{"formula": "a-Ga2O3", "case": "O atom (bonded to 3 Ga at 1.87 to 1.98 Å), defect-free, quenched sample 6", "xc": "LAK on r2SCAN geometries", "remark": "such values missed their lab check; a learned potential made the glass", "electric quadrupole coupling constant C_Q of the O-17 nucleus [MHz]": -2.60}